First-principles data

According to r²SCAN+rVV10//rev-vdW-DF2, the reaction Ni(EtCp)2* → Ni(EtCp)* + (EtCp)* on Al/Ni-terminated NiAl(110) precovered with 1.8 CH3CH(CH2)CH3 per nm² (1.64 nm² cell) (remark: the same calculation in rev-vdW-DF2 missed its lab check on clean surfaces' barriers; DFT didn't follow the whole path; it binds differently on the clean surface; the clean surface's value is doubtful) has a change in transition-state energy from the clean surface, with both energies relative to the gas of 0.21 eV.

At the RPBE//rev-vdW-DF2 level, the dissociation of adsorbed CH₃OH into adsorbed CH₂OH and H on C₆H₆-precovered Mo(110) (1.7 C₆H₆ per nm²) (lateral cell area: 1.75 nm²) (remark: the clean surface's cell may differ in width) shows a change in transition-state energy from the clean surface, with both energies relative to the gas of 0.27 eV.

At the r²SCAN+rVV10//rev-vdW-DF2 level, the reaction Si₃H₈* → SiH₃SiH₂SiH₂* + H* on Co/Si-terminated CoSi(100) precovered with 1.9 (EtCp) per nm² (lateral cell area: 1.56 nm²) (remark: the same calculation in rev-vdW-DF2 missed its lab check on clean surfaces' barriers; the barrier may be too low, as DFT didn't follow the whole path; the slab's lower magnetic state isn't used; the clean surface's cell may differ in width; the clean surface's value is doubtful) shows a change in transition-state energy from the clean surface, with both energies relative to the gas of 0.82 eV.

At the optB88-vdW//rev-vdW-DF2 level, Si₃H₈* dissociation into SiH₃SiHSiH₃* and H* on Si-terminated Mo₃Si(110) with 8.9 preadsorbed Cl atoms per nm² (lateral cell area: 1.35 nm²) (remark: the same calculation in rev-vdW-DF2 missed its lab check on clean surfaces' barriers; the saddle has no imaginary mode on a rigid slab; the layer rearranges into a higher form than its reference, and a lower one may exist; the barrier may be too low, as DFT didn't follow the whole path; the saddle is mainly another motion than the bond's breaking; it binds differently on the clean surface) shows a change in transition-state energy from the clean surface, with both energies relative to the gas of 3.58 eV.

According to rev-vdW-DF2, the reaction Ni(iPr-dad)2* → Ni(iPr-dad)* + iPr-dad* on Ni/Si-terminated NiSi(111) precovered with 3.9 Cl per nm² (1.54 nm² cell, iPr-dad: 1,4-diisopropyl-1,4-diazabutadiene) (remark: this method missed its lab check on clean surfaces' barriers; the search may have missed a lower arrangement of the layer; the clean surface's value is doubtful; it binds differently on the clean surface) has a change in transition-state energy from the clean surface, with both energies relative to the gas of 1.94 eV.

At the RPBE//rev-vdW-DF2 level, surface reaction Ti(C₆H₆)₂* → Ti(C₆H₆)* + C₆H₆* over Si-terminated C54-phase TiSi₂(111) pre-covered by 8.8 Si atoms per square nanometre (lateral cell area: 1.82 nm²) (remark: the search may have missed a lower arrangement of the layer; DFT didn't follow the whole path; the clean surface's value is doubtful) shows a change in transition-state energy from the clean surface, with both energies relative to the gas of -1.02 eV.

According to RPBE//rev-vdW-DF2, the reaction RuCl2(CO)3* → RuCl2(CO)2* + CO* on Al-terminated RuAl(100) precovered with 13.0 H per nm² (1.07 nm² cell) (remark: the barrier may be too high, as the path starts above the reactants' lowest state; the layer rearranges into a higher form than its reference, and a lower one may exist; the clean surface's value is doubtful) has a change in transition-state energy from the clean surface, with both energies relative to the gas of -0.09 eV.

According to r²SCAN+rVV10//rev-vdW-DF2, the dissociation of Al(C₂H₅)₃* into Al(C₂H₅)₂* and C₂H₅* on the Al-terminated Al₃Ta(110) slab precovered by CH₃ at 7.2 per nm² (lateral cell area: 1.4 nm²) (remark: the same calculation in rev-vdW-DF2 missed its lab check on clean surfaces' barriers; the layer has a lower arrangement that the search missed; only an estimate, as no saddle converged; it binds differently on the clean surface; the clean surface's value is doubtful) has a change in transition-state energy from the clean surface, with both energies relative to the gas of 2.34 eV.

According to rev-vdW-DF2, the reaction Ru(Me-amd)2(CO)2* → Ru(Me-amd)2(CO)* + CO* on Ru(0001) precovered with 5.0 CH3 per nm² (1.59 nm² cell, Me-amd: N,N'-dimethylacetamidinate) (remark: this method missed its lab check on clean surfaces' barriers; the clean surface was searched harder than the layer; it binds differently on the clean surface) has a change in transition-state energy from the clean surface, with both energies relative to the gas of 2.94 eV.

At the RPBE//rev-vdW-DF2 level, the reaction Si3H8* → SiH3SiH2* + SiH3* on Si-terminated CoSi2(111) precovered with 2.7 Me-amd per nm² (1.49 nm² cell, Me-amd: N,N'-dimethylacetamidinate) (remark: the layer has a lower arrangement that the search missed; the barrier may be too high, as the path starts above the reactants' lowest state; the layer rearranges into a higher form than its reference, and a lower one may exist; the clean surface's cell may differ in width) shows a change in transition-state energy from the clean surface, with both energies relative to the gas of 1.24 eV.

At the rev-vdW-DF2 level, the surface step SiH₃SiH₂(ads) → SiH₃(ads) + SiH₂(ads) on RuSi(110) (CsCl type, Ru/Si termination) with 8.2 preadsorbed Si per nm² (lateral cell area: 0.97 nm²) (remark: this method missed its lab check on clean surfaces' barriers; the clean surface's value is doubtful) shows a change in transition-state energy from the clean surface, with both energies relative to the gas of 0.79 eV.

According to RPBE//rev-vdW-DF2, the reaction Cu(hfac)(vtms)* → Cu(hfac)* + vtms* on Al-terminated θ-CuAl2(001) precovered with 21.9 Cu per nm² (1.83 nm² cell, hfac: hexafluoroacetylacetonate, vtms: vinyltrimethylsilane, SiC5H12) (remark: the surface itself rearranges; counts from the reactant's rearranged layer; the layer is metastable; it binds differently on the clean surface; the clean surface's value is doubtful) has a change in transition-state energy from the clean surface, with both energies relative to the gas of 1.00 eV.

According to r²SCAN+rVV10//rev-vdW-DF2, the reaction N2O* → N2* + O* on Ir(111) precovered with 9.7 O per nm² (1.03 nm² cell) (remark: the same calculation in rev-vdW-DF2 missed its lab check on clean surfaces' barriers; the layer rearranges into a higher form than its reference, and a lower one may exist; the search may have missed a lower arrangement of the layer; it binds differently on the clean surface) has a change in transition-state energy from the clean surface, with both energies relative to the gas of 1.05 eV.

At the RPBE//rev-vdW-DF2 level, HCOOH* → HCO* + OH* over Rh(211) precovered with acetylacetonate at 1.7 nm⁻² (1.78 nm² cell, acac: acetylacetonate) (remark: the clean surface's cell may differ in width) shows a change in transition-state energy from the clean surface, with both energies relative to the gas of -0.03 eV.

According to optB88-vdW//rev-vdW-DF2, the elementary step Ni(CH₂CHCH₂)₂* → Ni(CH₂CHCH₂)* + CH₂CHCH₂* over the Si termination of NiSi₂(111) in the presence of preadsorbed chlorine (7.8 atoms/nm²) (lateral cell area: 1.15 nm²) (remark: the same calculation in rev-vdW-DF2 missed its lab check on clean surfaces' barriers; the surface itself rearranges; the layer rearranges into a higher form than its reference, and a lower one may exist; it binds differently on the clean surface) has a change in transition-state energy from the clean surface, with both energies relative to the gas of 3.09 eV.

At the RPBE//rev-vdW-DF2 level, MoF₆* → MoF₅* + F* on the Si-terminated tetragonal MoSi₂(112) surface with 6.5 CH₃/nm² preadsorbed (lateral cell area: 1.24 nm²) (remark: the layer has a lower arrangement that the search missed; the saddle has no imaginary mode on a rigid slab; the surface itself rearranges; the layer rearranges into a higher form than its reference, and a lower one may exist; may include a further rebuilding of the surface; the saddle is mainly another motion than the bond's breaking; the clean surface's value is doubtful) shows a change in transition-state energy from the clean surface, with both energies relative to the gas of 2.24 eV.

According to rev-vdW-DF2, the reaction SiF4* → SiF3* + F* on Si-terminated IrSi(011) (axes b < a < c) precovered with 15.3 Si per nm² (1.57 nm² cell) (remark: this method missed its lab check on clean surfaces' barriers; the surface itself rearranges; the layer is metastable; DFT didn't follow the whole path; it binds differently on the clean surface) has a change in transition-state energy from the clean surface, with both energies relative to the gas of 0.09 eV.

At the r²SCAN+rVV10//rev-vdW-DF2 level, NbBr₅* dissociation into NbBr₄* and Br* on Si-terminated NbSi₂(101̄2) with 16.9 preadsorbed Nb atoms per nm² (lateral cell area: 1.53 nm²) (remark: the same calculation in rev-vdW-DF2 missed its lab check on clean surfaces' barriers; the surface itself rearranges; counts from the reactant's rearranged layer; the layer is metastable; the clean surface was searched harder than the layer; only an estimate, as no saddle converged; the clean surface's value is doubtful; the top lies below the separated reactants or products) shows a change in transition-state energy from the clean surface, with both energies relative to the gas of -4.56 eV.

At the RPBE//rev-vdW-DF2 level, the reaction SiF4* → SiF3* + F* on Si-terminated MnP-type RhSi(011) (axes b < a < c) precovered with 15.2 Si per nm² (1.58 nm² cell) (remark: it binds differently on the clean surface) shows a change in transition-state energy from the clean surface, with both energies relative to the gas of -0.04 eV.

According to optB88-vdW//rev-vdW-DF2, the reaction Si3H8* → SiH3SiH2SiH2* + H* on Si-terminated PtSi(011) (axes b < a < c) precovered with 5.1 F per nm² (1.58 nm² cell) (remark: the same calculation in rev-vdW-DF2 missed its lab check on clean surfaces' barriers; it binds differently on the clean surface) has a change in transition-state energy from the clean surface, with both energies relative to the gas of 0.05 eV.

At the r²SCAN+rVV10//rev-vdW-DF2 level, SiH₃Cl* → SiH₂Cl* + H* on the Si-terminated tetragonal WSi₂(112) surface with 4.8 CH₃/nm² preadsorbed (lateral cell area: 1.24 nm²) (remark: the same calculation in rev-vdW-DF2 missed its lab check on clean surfaces' barriers; the surface itself rearranges; the layer rearranges into a higher form than its reference, and a lower one may exist; the clean surface's value is doubtful; it binds differently on the clean surface) shows a change in transition-state energy from the clean surface, with both energies relative to the gas of 1.21 eV.

According to RPBE//rev-vdW-DF2, the reaction Sc(Me-amd)Cp2* → ScCp2* + Me-amd* on Al/Sc-terminated Al3Sc(111) precovered with 10.3 Sc per nm² (2.03 nm² cell, Me-amd: N,N'-dimethylacetamidinate) (remark: the barrier may be far too high, as the path may not begin at the reactant's lowest pose; it binds differently on the clean surface; the clean surface's value is doubtful) has a change in transition-state energy from the clean surface, with both energies relative to the gas of -1.16 eV.

According to RPBE//rev-vdW-DF2, the reaction C2* → 2 C* on Al/Co-terminated CoAl(110) precovered with 14.3 Al per nm² (lateral cell area: 0.91 nm²) (remark: the barrier may be too high, as the path starts above the reactants' lowest state; the surface itself rearranges) has a change in transition-state energy from the clean surface, with both energies relative to the gas of -0.19 eV.

At the optB88-vdW//rev-vdW-DF2 level, the reaction TiCpCl3* → TiCl3* + (Cp)* on Al-terminated Al3Ti(110) precovered with 5.0 C2H5 per nm² (lateral cell area: 1.4 nm²) (remark: the same calculation in rev-vdW-DF2 missed its lab check on clean surfaces' barriers; the program warned about an electronic state; the layer rearranges into a higher form than its reference, and a lower one may exist; a lower path, on which other bonds change too, may exist; it binds differently on the clean surface; the clean surface's value is doubtful) shows a change in transition-state energy from the clean surface, with both energies relative to the gas of 3.43 eV.